DFT results

r2SCAN molecular dynamics predicts that the recoil ejection of Cl from the surface of pristine Mo(100) after an uptake of 20.2 Cl atoms nm⁻² (Cl atom 2.27 Å below the topmost atom, with 1 Cl-Mo bond to the surface, 5.484 eV recoil along the outward surface normal, 0.79 nm² cell, 0 K, single trajectory) has an attractive force drawing Cl back to the surface after 80.87 fs of 0.86 eV/Å, an attractive force drawing Cl back to the surface after 96.6 fs of 0.71 eV/Å, an attractive force drawing Cl back to the surface after 113.69 fs of 0.57 eV/Å, an attractive force drawing Cl back to the surface after 132.02 fs of 0.40 eV/Å and an attractive force drawing Cl back to the surface after 151.3 fs of 0.25 eV/Å.
r2SCAN molecular dynamics gives the recoil ejection of Cl from the surface of amorphous HfO2 with 6.7 OH per nm², then modified (OH replaced by Cl: 1.7 per nm²) (kick along the outward normal to the Cl atom, which has 2 Cl-Hf bonds to the surface and lies 2.32 Å below the highest atom, 1.19 nm² cell at 0 K, one trajectory after a recoil of 6.859 eV) (remark: a learned potential made the glass) an attractive force drawing Cl back to the surface after 71.74 fs of 0.74 eV/Å.